{"formula": "Cu10Te4S13", "sg": "Cm", "xc": "r2SCAN", "bulk over shear modulus": 2.00, "longitudinal sound speed [km/s]": 3.94, "transverse sound speed [km/s]": 2.16, "mean sound speed [km/s]": 2.41, "Debye temperature [K]": 263, "minimum lattice thermal conductivity [W/(m K)]": 0.62}
{"formula": "SrCa3Pd4", "sg": "P4/mmm", "xc": "r2SCAN", "remark": "metallic, and in good metals electrons carry most of the heat", "bulk over shear modulus": 2.70, "longitudinal sound speed [km/s]": 3.82, "transverse sound speed [km/s]": 1.90, "mean sound speed [km/s]": 2.13, "Debye temperature [K]": 225, "minimum lattice thermal conductivity [W/(m K)]": 0.53}
{"formula": "orthorhombic cesium tetrabromothallate (CsTlBr₄)", "sg": "P2₁2₁2₁", "xc": "r²SCAN+rVV10", "bulk over shear modulus": 2.26, "longitudinal sound speed [km/s]": 1.94, "transverse sound speed [km/s]": 1.02, "mean sound speed [km/s]": 1.15, "Debye temperature [K]": 103, "minimum lattice thermal conductivity [W/(m K)]": 0.20}
{"formula": "monoclinic Y₂Ga₂Si", "sg": "C2/m", "xc": "r2SCAN", "remark": "metallic, and in good metals electrons carry most of the heat", "bulk over shear modulus": 1.61, "longitudinal sound speed [km/s]": 5.27, "transverse sound speed [km/s]": 3.07, "mean sound speed [km/s]": 3.41, "Debye temperature [K]": 366, "minimum lattice thermal conductivity [W/(m K)]": 0.83}
{"formula": "tetragonal La₂Y₂Ag", "sg": "I4/mmm", "xc": "r2SCAN", "remark": "metallic, and in good metals electrons carry most of the heat", "bulk over shear modulus": 1.65, "longitudinal sound speed [km/s]": 3.47, "transverse sound speed [km/s]": 2.01, "mean sound speed [km/s]": 2.23, "Debye temperature [K]": 211, "minimum lattice thermal conductivity [W/(m K)]": 0.42}
{"formula": "tetragonal MgIr₂B₂", "sg": "I4/mmm", "xc": "r2SCAN", "remark": "metallic, and in good metals electrons carry most of the heat", "bulk over shear modulus": 2.10, "longitudinal sound speed [km/s]": 5.58, "transverse sound speed [km/s]": 3.01, "mean sound speed [km/s]": 3.36, "Debye temperature [K]": 439, "minimum lattice thermal conductivity [W/(m K)]": 1.2}
{"formula": "Y2SeF4", "sg": "R-3m", "xc": "r2SCAN", "bulk over shear modulus": 2.34, "longitudinal sound speed [km/s]": 5.75, "transverse sound speed [km/s]": 3.00, "mean sound speed [km/s]": 3.36, "Debye temperature [K]": 412, "minimum lattice thermal conductivity [W/(m K)]": 1.1}
{"formula": "SrCa2Bi2", "sg": "P-3m1", "xc": "r²SCAN+rVV10", "bulk over shear modulus": 1.80, "longitudinal sound speed [km/s]": 3.24, "transverse sound speed [km/s]": 1.83, "mean sound speed [km/s]": 2.03, "Debye temperature [K]": 181, "minimum lattice thermal conductivity [W/(m K)]": 0.34}
{"formula": "cubic HfRuRhGa", "sg": "F4̄3m", "xc": "r2SCAN", "remark": "metallic, and in good metals electrons carry most of the heat", "bulk over shear modulus": 2.01, "longitudinal sound speed [km/s]": 5.38, "transverse sound speed [km/s]": 2.94, "mean sound speed [km/s]": 3.28, "Debye temperature [K]": 395, "minimum lattice thermal conductivity [W/(m K)]": 1.0}
{"formula": "hexagonal CaAs₂O₆", "sg": "P6₃/mcm", "xc": "r2SCAN", "bulk over shear modulus": 2.06, "longitudinal sound speed [km/s]": 6.93, "transverse sound speed [km/s]": 3.76, "mean sound speed [km/s]": 4.20, "Debye temperature [K]": 553, "minimum lattice thermal conductivity [W/(m K)]": 1.6}
{"formula": "Ba7Cl2F12", "sg": "P-6", "xc": "r2SCAN", "bulk over shear modulus": 2.35, "longitudinal sound speed [km/s]": 4.22, "transverse sound speed [km/s]": 2.20, "mean sound speed [km/s]": 2.46, "Debye temperature [K]": 272, "minimum lattice thermal conductivity [W/(m K)]": 0.66}
{"formula": "orthorhombic TiPd₄Pt₃", "sg": "Immm", "xc": "r2SCAN", "remark": "metallic, and in good metals electrons carry most of the heat", "bulk over shear modulus": 2.65, "longitudinal sound speed [km/s]": 4.69, "transverse sound speed [km/s]": 2.35, "mean sound speed [km/s]": 2.64, "Debye temperature [K]": 319, "minimum lattice thermal conductivity [W/(m K)]": 0.86}